Computed values

crystal; symmetry; case; observed; functional; remark; semilocal ionisation energy [eV]; semilocal electron affinity [eV]
sodium bismuth titanium oxide Na2Bi2Ti3O10; Pc, No. 7; (010) surface plane, against: CdTe; -; r2SCAN+rVV10; a learned potential puts a cut that couldn't be used 0.40 J/m² lower; 6.20; 3.27
cesium thallium tungsten sulfide Cs3TlW2S8; Pc, No. 7; (010) surface plane, against: water; -; r2SCAN+rVV10; -; 5.81; 3.51
calcium magnesium tin fluoride Ca4MgSn5F30; P-1, No. 2; (-211) surface plane, against: CdTe; -; r2SCAN+rVV10; -; 10.28; 4.13
yttrium scandium carbide Y2Sc2C3; I213, No. 199; (100) surface plane; -; r2SCAN+rVV10; -; 2.89; 2.10
SnP2S6; R3, No. 146; (0001) surface plane; -; r2SCAN+rVV10; -; 6.45; 4.75
CaB2O4-I; -; (001) surface plane; -; r2SCAN+rVV10; -; 6.49; 0.52
Pb2Hf2Ge11O30; P-31m, No. 162; (0001) surface plane; -; r2SCAN+rVV10; about 1.6 eV less on a face of like energy; 9.85; 8.26
Zn9Se8Cl2; P-4m2, No. 115; (001) surface plane, against: water; -; r2SCAN+rVV10; -; 6.60; 4.57
cesium barium strontium oxide Cs2Ba2SrO4; R-3m, No. 166; (0001) surface plane; -; r2SCAN+rVV10; -; 1.67; -0.33
bismuth oxide Bi2O3; Cmcm, No. 63; (110) surface plane; -; r2SCAN; -; 5.51; 2.93
RbLiO; Cmce; (100) surface; -; r2SCAN; -; 1.54; -1.36
CaYNiTaO6; Pc; (010) surface, against: GaAs; -; r2SCAN+U; about 0.4 eV less on a face of like energy; 6.98; 2.95
2H-YCuO2; P63/mmc, No. 194; (10-10) surface plane, against: GaAs; -; r2SCAN+rVV10; -; 5.09; 2.15
bismuth magnesium oxide Bi2MgO4; R-3m, No. 166; (0001) surface plane; -; r2SCAN+rVV10; -; 6.77; 5.28
RbK3Lu3HfO7N; Pmn21; (010) surface; -; r2SCAN+rVV10; -; 1.15; -2.12
rubidium barium molybdenum oxide Rb2BaMo2O8; R-3m, No. 166; (0001) surface plane; -; r2SCAN+rVV10; the crystal distorts in a learned potential; 5.57; 0.65
silver cadmium aluminum sulfide AgCd2AlS4; I-42m, No. 121; (102) surface plane; -; r2SCAN; -; 6.27; 4.46
HgTiTeO6; P312; (0001) surface; -; r2SCAN+rVV10; -; 7.12; 5.44
zircon-type ScVO4; I41/amd; (100) surface; -; r2SCAN+rVV10; -; 8.24; 5.23
CsScO2; P63/mmc; (0001) surface; -; r2SCAN+rVV10; -; 1.72; -1.19
Cs2SiSb2; Ibam, No. 72; (010) surface plane; -; r2SCAN+rVV10; about 0.5 eV less on a face of like energy; 2.52; 1.68
indium niobium molybdenum oxide InNbMoO7; P21/m, No. 11; (001) surface plane; -; r2SCAN+rVV10; -; 9.08; 7.34
rock-salt CaO; -; (100) surface plane, against: Si; CaO (Fm-3m): electron affinity 1 eV; r2SCAN+rVV10; -; 4.42; 0.26
RbW2O4F5; C2/m, No. 12; (110) surface plane; -; r2SCAN+rVV10; -; 7.14; 3.84